Computed values

| Compound | System | Theory | Result |
|---|---|---|---|
| intermediate species in the vapor-phase ligand exchange of HfF4 with Al(C2H5)3 producing Hf(C2H5)F3 and Al(C2H5)2F | singlet, with both the old and the new bonds | ωB97X-D3(BJ) | scissile Hf–F bond distance 2.18 Å; Hf-F Mayer bond order (bond broken by the reaction) 0.39; scissile Al–C bond distance 2.03 Å; Al-C Mayer bond order (bond broken by the reaction) 0.72; r(Hf–C) for the bond made in the reaction 2.58 Å; Hf–C Mayer BO (bond made in the reaction) 0.36 |
| gaseous HfFCl⁺ | doublet, cation of: chlorofluorohafnium | ωB97X-D3(BJ) | interatomic distance d(Hf-F) 1.835 Å; interatomic distance d(Hf-Cl) 2.236 Å; angle subtended at Hf by Cl and F 110 degrees |
| gaseous HfF4(PMe3) | - | PBE0-D3(BJ) | r(Hf-F) between the central atom and the ligand 1.912 Å; r(Hf-P) between the central atom and the ligand 2.837 Å; IAO net atomic charge on the central hafnium atom 1.83 e; QTAIM charge on the central Hf 2.78 e |